First-principles data

Q: What does ωB97M-V/SMD//B3LYP-D4 give for Si-O scission by H$_{3}$PO$_{4}$(aq) in Si(OH)$_{3}$-OAl(OH)$_{2}$(H$_{2}$O) (Al silicate cluster) (3 extra explicit H2O, [etchant] = 1 M, associative pathway) (remark: this method missed its lab check; includes the metal's uptake of water; the metal may hold too few waters; forms with a further bridge, which can be much lower, were left out)?
A: The Gibbs energy of the reactant complex relative to the separated reactants (25 °C) is -23.6 kJ/mol, the Gibbs energy of the first transition state relative to the separated reactants (Si-O forms and H transfer, 25 °C) is 23.5 kJ/mol, the Gibbs energy of the intermediate relative to the separated reactants (adduct, 25 °C) is 14.0 kJ/mol and the Gibbs energy of the second transition state relative to the separated reactants (Si-O breaks, 25 °C) is 38.4 kJ/mol.